{"formula": "cubic silver (Ag)", "sg": "Fm-3m, cubic", "case": "C bound to a monovacancy, equilibrated vacancies, P_CH4 = P_H2 = 1 bar, provided no compound phase forms", "xc": "RPBE on rescaled r2SCAN geometries", "remark": "not checked against measurements; a site further from the vacancy may bind it more", "log10 of the equilibrium concentration of dissolved C in atoms per host atom at 100 °C": -69.1, "log10 of the equilibrium concentration of dissolved C in atoms per host atom at 400 °C": -35.4, "log10 of the equilibrium concentration of dissolved C in atoms per host atom at 800 °C": -19.6}